Computed values

tetragonal Ti5SnSi2 (I4/mcm)
functional: HSE06
calculated band gap: 0.00 eV

ZrVS4 (P-3m1)
functional: PBEsol+DMFT
largest lasting moment of a d shell in the paramagnet: 0.926 μB
largest instantaneous moment of a d shell: 1.917 μB
mass enhancement of the quasiparticles: 1.829

tetragonal La2Pt3ZnSb4 (P-4m2)
functional: HSE06
remark: doubtful: it includes the strain energy of another functional's geometry
formation energy: -0.97 eV per atom

tetragonal Co3AgNi4 (P4/mmm)
functional: PBEsol
density of states within about 0.2 eV of the Fermi level: 1.130 states/eV per atom
spin polarisation near the Fermi level: -72.03 %
largest spin moment on one atom: 1.688 μB

MnFe2Co4Pt2 (P3m1)
functional: PBEsol
remark: without LO-TO splitting
highest zone-center phonon frequency: 275 cm⁻¹

monoclinic Re3SSe5 (Cm)
functional: r2SCAN+rVV10
mean distance from the Re site to its 6 nearest neighbours: 2.509 Å

tetragonal Co4Pt (I4/m), parallel spin configuration
functional: LDA
net magnetic moment: 1.31 μB per atom

tetragonal HfTiCoIn (P4mm)
functional: PBEsol
lattice constant a: 2.966 Å
lattice constant c: 7.623 Å
density: 9.911 g/cm³
mean distance to the nearest neighbour: 2.673 Å
shortest distance from Co to its first shell of neighbours: 2.502 Å
longest distance from Co to its first shell of neighbours: 2.966 Å

tetragonal HfMn2Al5 (I4/mmm)
functional: SevenNet-0 (machine-learned potential)
bulk modulus: 99 GPa

Cd2Sn3O8 (C2/m)
functional: LDA
calculated band gap: 1.10 eV

triclinic C6H12N2O8 (P-1)
functional: HSE06+D3
calculated smallest direct gap: 5.489 eV

tetragonal Ru8Ge (I4/mmm)
functional: optB86b-vdW
volume: 13.7 Å³ per atom

trigonal SnTiMoS6 (P3m1)
functional: r2SCAN+rVV10
volume: 20.0 Å³ per atom

monoclinic TaTi2S2Se4 (Cm)
functional: rVV10
remark: without LO-TO splitting
highest zone-center phonon frequency: 334 cm⁻¹

rhombohedral LuBiC3N6 (R3), ε_biax = +1% in the (0001) plane
functional: PBEsol
mean electron effective mass: 1.21 electron masses

ZrTiSn2Se2 (P4mm), at 2 GPa
functional: N12
volume: 20.0 Å³ per atom

hexagonal LiICl2 (P63/mmc), at a pressure of 0.5 GPa
functional: HSE06
calculated smallest direct gap: 2.007 eV
hole mass (harmonic mean over directions): 0.901 m_e
median energy of the optical transitions: 9.057 eV

tetragonal Ba2FeF6 (I4/mmm), opposite spins on successive (101) layers
functional: r2SCAN
density: 5.393 g/cm³
mean distance to the nearest neighbour: 2.269 Å

TiNb2Cu (P4mm)
functional: HSE06
calculated band gap: 0.00 eV

A15 V3Ir (Pm-3n), +4.5% shear strain between [110] and [001]
functional: r2SCAN
remark: doubtful
density of states within about 0.2 eV of the Fermi level: 0.616 states/eV per atom

orthorhombic V3B4 (Immm), under uniaxial strain of -3% in the [001] direction
functional: r2SCAN+rVV10
density of states within about 0.2 eV of the Fermi level: 0.380 states/eV per atom

monoclinic C6H9GaF3NO (P21/c)
functional: SevenNet-l3i5+D3(BJ) (machine-learned potential)
shear modulus (Hill average): 5.98 GPa
Young's modulus (Hill average): 15.18 GPa
Poisson's ratio (Hill average): 0.270

tetragonal Na3NbO8 (I-42m)
functional: vdW-DF3-opt2
calculated smallest direct gap: 2.799 eV

monoclinic PdSiSe3 (C2/m), +2% strain along [100], no Poisson relaxation
functional: r2SCAN+rVV10
hole mass (harmonic mean over directions): 1.171 m_e

orthorhombic BaCa2Sn4 (Immm)
functional: HSE06
volume: 32.9 Å³ per atom

hexagonal Y2TiCu6 (P6/mmm)
functional: PBEsol
density of states within about 0.2 eV of the Fermi level: 0.835 states/eV per atom

AgAlGeS4 (I-4)
functional: PBE0
median energy of the optical transitions: 8.329 eV

tetragonal ZrVCu2Ga4 (P4mm), under uniaxial strain of -1.5% in the [100] direction
functional: HSE12s
calculated band gap: 0.00 eV

InAlZnO4 (R3m), on the lattice of InGaZnO4
functional: PBEsol
static dielectric constant: 10.9

anti-CdI2-type Ti2O
functional: HSE06
density of states within about 0.2 eV of the Fermi level: 0.219 states/eV per atom
mean Fermi velocity: 6.056 10⁵ m/s

tetragonal Ca2LiGa3Al4 (P-4m2)
functional: PET-OMat-S (machine-learned potential)
elastic constant C44: 33.31 GPa
Poisson's ratio (Hill average): 0.233
longitudinal speed of sound in a polycrystal: 5.295 km/s
transverse speed of sound in a polycrystal: 3.126 km/s
elastic Debye temperature: 377.7 K

In3CdBi (P21/m)
functional: PBEsol
volume: 26.0 Å³ per atom